Compound & System & Method & Remark & est. post-escape outward K.E. of HfF$_{2}$O (recoil energy 22.85 eV) [eV] & est. post-escape outward K.E. of HfF$_{2}$O (recoil energy 24.45 eV) [eV] & est. post-escape outward K.E. of HfF$_{2}$O (recoil energy 36.24 eV) [eV] \\
\hline
hydroxylated monoclinic HfO2(-111), with 2.3 terminal OH and 2.3 bridging OH per nm², then modified (OH replaced by F: 4.6 per nm²) & recoil ejection of Hf from the surface, kick along the outward normal to the Hf atom, which has 5 Hf-O and 2 Hf-F bonds to the surface and lies 1.19 Å below the highest atom, 1.31 nm² cell at 0 K & r²SCAN molecular dynamics & not checked against measurements & 0.75 & 3.15 & 12.52 \\